First-principles data

Formula	Space group	System	Method	Remark	Result
Sb8PTe11	-	2D slab	r2SCAN	doubtful	highest spin moment of any atom 0.022 Bohr magnetons
ordered AlP0.5As0.5	R3m	(11-20) face, 5.9 Å thick	rSCAN	-	E_vac − E_VBM 5.71 eV